CdF6Si in Fm-3m, cubic was studied in DFT-PBEsol, where its ν (Hill average) equals 0.359.
Within r2SCAN+D3(BJ), Sb4Se3 in Pnma, orthorhombic (at 1.5 GPa) is found to have a longest center-to-vertex distance in the Sb coordination polyhedron of 2.880 Å and a volume change of -9.349 %.